DFT results

Formula & Space group & System & Functional & Remark & Result \\
\hline
trimolybdenum silicide (Mo3Si) & No. 223 & substitutional Ni impurity at the Mo site (Ni(Mo)) & RPBE & not checked against measurements & ΔEf relative to the most stable Ni site (Mo-rich limit set by E_f = 0 for a native defect) 2.31 eV; ΔEf relative to the most stable Ni site (Si-rich limit set by E_f = 0 for a native defect) 0.00 eV; ΔEf relative to the most stable Ni site (midpoint chemical potentials) 0.57 eV \\
OH-terminated amorphous SiO2 (4.1 OH nm⁻²) & - & reaction OH* + OctPO3H2 → C8H18O3P* + H2O (OctPO3H2 = octylphosphonic acid), A = 2.90 nm² per cell & r2SCAN+rVV10 & one patch of a glass that a learned potential made; the slab has a lower form & QTAIM charge of the reacting Si atom at the transition state 3.35 e; QTAIM charge of the reacting H atom at the transition state 0.66 e \\